DFT results

crystal & case & method & remark & ground-state q$_{Bader}$(Mo) [e] & Bader charge of Mo with the core hole (hole charge included) [e] & initial-state ΔBE(Mo 3d5/2) range across like atoms (max − min) [eV] \\
\hline
O(2×1)/Mo(110) with threefold-hollow adsorption at θ_O = 0.5 & surface Mo atom (bonded to 2 O and 10 Mo, and to Cl of the adsorbate; 1.1 Å below the adsorbate-free surface's top heavy atom; one of 2 alike) beside reacted MoCl5 (split into Cl4Mo (on Mo and O) and Cl (on Mo)), surface concentration Γ = 0.89 nm⁻² & r2SCAN on r2SCAN+rVV10 geometries & other products may be lower & 0.67 & 0.21 & 0.12 \\